First-principles data

Within optB88-vdW, LaBiO4 (C2/c) (remark: doubtful: it includes the strain energy of another functional's geometry) is found to have a formation energy of -2.13 eV/atom.

Within DFT-LDA, Sn2Y (No. 63) (under biaxial strain of -1.2% in the (001) plane) is found to have a density of states within about 0.2 eV of the Fermi level of 0.417 states/eV per atom, an energy relative to the unstrained cell of 2.807 meV/atom and a mean in-plane stress, positive in tension of -1.498 GPa.

Within r2SCAN meta-GGA, As2HfMgTi2 (No. 107) (remark: doubtful: the average over energy may be far from the value at the Fermi level itself, and can even change the other way) is found to have a density of states within about 0.2 eV of the Fermi level of 0.856 states/eV per atom.

Within AM05, Hf3O18Si3Y4 (No. 8) (remark: doubtful: it includes the strain energy of another functional's geometry) is found to have a formation energy of -3.16 eV/atom.

Within HSE06 hybrid DFT, Al9Ga3N2 (P-3m1) is found to have a density of states within about 0.4 eV of the Fermi level of 0.284 states/eV per atom.

Within MS2, InY2Zn (No. 123) is found to have a density of states within about 0.2 eV of the Fermi level of 0.696 states/eV per atom and a mean Fermi velocity of 3.498 10⁵ m/s.

A 2D form of SeSn was studied in DFT (PBEsol), where its electron affinity equals 3.51 eV.

Co2InMn (No. 225) was studied in r2SCAN meta-GGA, where its density of states within about 0.2 eV of the Fermi level equals 0.991 states/eV per atom, its mean Fermi velocity equals 3.013 10⁵ m/s, its spin polarisation near the Fermi level equals -57.12 %, its shear modulus (Hill average) equals 68.79 GPa, its Young's modulus (Hill average) equals 173.6 GPa and its elastic constant C11 equals 172.1 GPa.